Computed values

Task: estimate the DD-PBE0 on HSE06 geometries result for the (Fe_{Ga} + Li_{i}) complex in alpha-gallium(III) nitride (charge +1, spin 5/2, about Cs symmetry, nucleus: Ga with 4 N at 1.94 to 1.95 Å, 3.2 Å from the atom with the most spin, mean of 2 alike) (remark: the isotropic part lacks core polarization).
Answer: isotropic ⁶⁹Ga hyperfine coupling a 7.04 MHz and axial ⁶⁹Ga hyperfine coupling b (A∥ = a + 2b) 1.03 MHz

Q: What does HSE06 hybrid DFT give for N on O's site next to interstitial Li in β-Ga2O3 in C2/m (charge +1, spin 1/2, on the O site with 3 Ga at a mean 1.87 Å, about C1 symmetry, nucleus: Ga with 4 O at 1.82 to 1.88 Å, 3.41 Å from the atom with the most spin) (remark: the isotropic part lacks core polarization)?
A: The isotropic ⁶⁹Ga hyperfine coupling a is -6.35 MHz and the axial ⁶⁹Ga hyperfine coupling b (A∥ = a + 2b) is 0.38 MHz.